Computed values

At the DFT (PBEsol) level, VNi$_2$Si (Fm$\bar{3}$m) shows a formation energy of -0.41 eV atom⁻¹.

At the PET-MAD-S 1.6+D3(BJ) (machine-learned potential) level, LiBiBr$_4$ (R$\bar{3}$m) shows a formation energy of -0.98 eV atom⁻¹.

According to PBE+U, Li$_2$CrMnO$_4$ (C2/c) has a formation energy of -2.28 eV atom⁻¹.

At the SevenNet-l3i5 (machine-learned potential) level, Ti$_3$Mo$_3$C$_4$Si$_2$ (P$\bar{3}$m1) shows a formation energy of -0.53 eV atom⁻¹.

According to PET-OMAD-S (machine-learned potential), Ti$_4$SSe$_4$Te$_3$ (Pm) (remark: doubtful: it includes the strain energy of another functional's geometry) has a formation energy of -0.88 eV atom⁻¹.

At the r2SCAN meta-GGA level, Ta$_2$Nb$_4$O$_{15}$ (Cm) shows a formation energy of -2.95 eV atom⁻¹.

According to r2SCAN meta-GGA, SnHgSe$_2$ (R$\bar{3}$m) has a formation energy of -0.27 eV atom⁻¹.

According to DFT-LDA, Ge$_7$C (C2/m) has a formation energy of 0.29 eV atom⁻¹.

At the DFT (PBE) level, PbSiCSn (P3m1) shows a formation energy of 0.47 eV atom⁻¹.

When Ta5Si3 (I4/mcm) is measured, the formation enthalpy is -76 kcal/mol (298 K). At the DFT (PBEsol) level, α-pentatantalum trisilicide (initial symmetry I4/mcm) shows a formation energy of -0.67 eV atom⁻¹.

At the DFT (PBEsol) level, AuTlGe (P6$_3$mc) shows a formation energy of 0.11 eV atom⁻¹.

According to DFT (PBE), SnWS3Se (Ima2) (remark: doubtful: it includes the strain energy of another functional's geometry) has a formation energy of -0.37 eV atom⁻¹.

According to DFT (PBE), a two-dimensional crystal of TaNbTe$_2$Se$_2$ has a formation energy of -0.61 eV atom⁻¹.

At the DFT-LDA level, Ge$_2$BiSbS$_5$ (R3m) (remark: doubtful: it includes the strain energy of another functional's geometry) shows a formation energy of -0.31 eV atom⁻¹.

At the revPBE level, Pb$_2$HfSnO$_6$ (Fm$\bar{3}$m) shows a formation energy of -1.82 eV atom⁻¹.

According to DFT (PBE), Ni$_2$SiAs (Pmn2$_1$) has a formation energy of -0.35 eV atom⁻¹.